First-principles data

[r²SCAN+rVV10 with HSE06 band edges] cubic Hg₃ZnS₄ [P4̄3m, no. 215], Li(Hg) defect, under the most favorable growth conditions for the defect (remark: further charges may be stable): formation energy for EF in the middle of the band gap = 0.31 eV
[r²SCAN with HSE06 band edges] sphalerite ZnSe, Fe(Zn) defect, under the most favorable growth conditions for the defect: formation energy for EF in the middle of the band gap = 0.34 eV
[r²SCAN+rVV10 with HSE06 band edges] monoclinic K₃BAs₂ [C2/c, no. 15], V(As) defect, under the most favorable growth conditions for the defect (remark: further charges may be stable): formation energy for EF in the middle of the band gap = 2.10 eV
[r²SCAN with HSE06 band edges] trigonal CaCu₂S₂ [P3̄m1, no. 164], Co(Cu) defect, under the most favorable growth conditions for the defect (remark: further charges may be stable): formation energy for EF in the middle of the band gap = 0.86 eV
[r²SCAN with HSE06 band edges] orthorhombic Zr₂WO₄(PO₄)₂, Co(Zr) defect, under the most favorable growth conditions for the defect (remark: further charges may be stable): formation energy for EF in the middle of the band gap = 1.94 eV
[r²SCAN+rVV10 with HSE06 band edges] tetragonal Ag₂CdSiSe₄ [I4̄2m, no. 121], V(Se) defect, under the most favorable growth conditions for the defect: formation energy for EF in the middle of the band gap = 1.74 eV
[r²SCAN with HSE06 band edges] rhombohedral Mg₂SeS [R3̄m, no. 166], F(S) defect, under the most favorable growth conditions for the defect: formation energy for EF in the middle of the band gap = 0.48 eV
[r²SCAN+rVV10 with HSE06 band edges] trigonal Cd₂SeS [P3m1, no. 156], Se(S) defect, under the most favorable growth conditions for the defect: formation energy for EF in the middle of the band gap = 0.01 eV
[r²SCAN with HSE06 band edges] orthorhombic Mg₂SiO₄ [Cmc2₁, no. 36], Mg(Si) defect, under the most favorable growth conditions for the defect (remark: further charges may be stable): formation energy for EF in the middle of the band gap = -1.30 eV
[r²SCAN+rVV10 with HSE06 band edges] orthorhombic HgCdTe₂ [Pmn2₁, no. 31], Hg(Cd) defect, under the most favorable growth conditions for the defect: formation energy for EF in the middle of the band gap = 0.01 eV
[r²SCAN with HSE06 band edges] rhombohedral Au₃SbS₃ [R3c, no. 161], As(S) defect, under the most favorable growth conditions for the defect: formation energy for EF in the middle of the band gap = 0.83 eV
[r²SCAN with HSE06 band edges] orthorhombic Ca₃AsN [Pnma, no. 62], V(Ca) defect, defect on 8d at 0.22, 0.02, 0.72, under the growth conditions where it forms most easily (remark: further charges may be stable): formation energy for EF in the middle of the band gap = 1.35 eV
[r²SCAN+rVV10 with HSE06 band edges] monoclinic InSiS₃ [C2/m, no. 12], F(S) defect, Wyckoff 4i, x = 0.31, y = 0, z = 0.11, growth conditions giving the defect its lowest formation energy: formation energy for EF in the middle of the band gap = 0.37 eV
[r²SCAN with HSE06 band edges] tetragonal PdB₂O₄ [I4̄2d, no. 122], C(O) defect, Wyckoff position 16e (0.07, 0.66, 0.25), at the chemical potential limit most favorable to the defect (remark: further charges may be stable): formation energy for EF in the middle of the band gap = 6.18 eV
[r²SCAN with HSE06 band edges] monoclinic Bi₆MgO₈(SO₄)₂ [C2, no. 5], Oᵢ defect, under the most favorable growth conditions for the defect (remark: further charges may be stable): formation energy for EF in the middle of the band gap = 2.45 eV
[r²SCAN with HSE06 band edges] cubic MgZn₃Se₄ [P4̄3m, no. 215], Zn(Mg) defect, under the most favorable growth conditions for the defect: formation energy for EF in the middle of the band gap = -0.07 eV